Task: estimate the HSE06 result for a neutral vacancy on the vanadium sublattice (site 1 of 2) in calcium hafnium vanadium oxide (CaHfV2O8) [I-4m2] (supercell of 36 atoms) (remark: doubtful).
Answer: computed widest band gap in the vicinity of the Fermi level 1.145 eV

Task: estimate the HSE06 result for a neutral vacancy on the thallium sublattice in silver thallium iodide (AgTlI2) [I4/mcm] (supercell of 32 atoms).
Answer: computed widest band gap in the vicinity of the Fermi level 2.530 eV and computed energy gap between occupied and unoccupied states 0.000 eV

Q: What does GW (G0W0@r²SCAN) give for oxygen on the fluorine site in alpha-aluminum fluoride [R-3c] (1-in-24 replacement) (remark: doubtful)?
A: The computed widest band gap in the vicinity of the Fermi level is 6.503 eV.
In experiments on undoped AlF3 (R-3c), the band gap is 11.0 eV (approximate value).

Q: What does PBE0-1/3 give for a neutral phosphorus-on-vanadium antisite (site 2 of 2) in VPO4F [P-1] (supercell of 28 atoms) (remark: doubtful: the run may have ended in a false, metastable or unconverged electronic or spin state)?
A: The computed widest band gap in the vicinity of the Fermi level is 1.865 eV, the computed energy gap between occupied and unoccupied states is 0.474 eV and the largest on-site spin moment is 1.271 μB.

Q: What does mTASK give for antimony on the magnesium site in rubidium magnesium hydride (Rb3MgH5) [I4/mcm] (1-in-4 replacement)?
A: The computed widest band gap in the vicinity of the Fermi level is 2.140 eV and the computed energy gap between occupied and unoccupied states is 2.140 eV.

Task: estimate the B3PW91 result for a neutral vacancy on the oxygen sublattice in AsOF [Pna21] (supercell of 24 atoms).
Answer: computed widest band gap in the vicinity of the Fermi level 4.231 eV and computed energy gap between occupied and unoccupied states 4.231 eV

Q: What does HSE06 give for silver on the cadmium site (site 1 of 2) in magnesium cadmium telluride (MgCdTe2) [P1] (1-in-8 replacement)?
A: The computed widest band gap in the vicinity of the Fermi level is 2.201 eV and the computed energy gap between occupied and unoccupied states is 0.000 eV.

Task: estimate the LDA result for bismuth on the selenium site (site 6 of 7) in MoW3SSe7 [Pm] (1-in-14 replacement).
Answer: computed widest band gap in the vicinity of the Fermi level 0.835 eV and computed energy gap between occupied and unoccupied states 0.000 eV